rev-vdW-DF2 run on amorphous SiO₂ slab bearing 4.1 OH per square nanometer of surface, band of the Si-O stretch of OH bonded to Si (mixed with the motion of the slab's own bonds; 4 modes per cell) at the reacting site before the step O-H* + SiMe3(OMe) → O-SiMe2(OMe)* + CH4, 1.5 nm² cell (remark: such values missed their lab check in r2SCAN+rVV10; one small patch, and a learned potential made the glass) finished: harmonic wavenumber (intensity-weighted mean) = 945 cm-1